DFT results

Compound & Symmetry & Theory & Result & experimental value \\
\hline
BaPt4Sb12 & Im-3 & r2SCAN & crystal density 8.87 g/cm3; energy relative to the most stable decomposition products 127 meV atom⁻¹; cohesive energy 3.66 eV/atom; N(E$_{F}$) 0.76 per eV per atom & - \\
cubic antiperovskite AuCa$_{3}$N & - & r2SCAN & crystal density 4.96 g/cm3; energy relative to the most stable decomposition products 34 meV atom⁻¹; cohesive energy 3.74 eV/atom; N(E$_{F}$) 0.49 per eV per atom & - \\
Cs$_{2}$CrSnBr$_{6}$ & P4/mmm & r2SCAN+rVV10 & crystal density 4.47 g/cm3; energy relative to the most stable decomposition products 48 meV atom⁻¹; cohesive energy 3.15 eV/atom & - \\
WO$_{3}$ & P2$_{1}$2$_{1}$2$_{1}$ & r2SCAN & crystal density 5.70 g/cm3; energy relative to the most stable decomposition products 25 meV atom⁻¹; cohesive energy 6.41 eV/atom & WO3 (P21/c): density 7.16 g/cm³ (crystalline, approximate), cohesive energy 2439.8 kJ/mol (atomisation enthalpy at 298 K) \\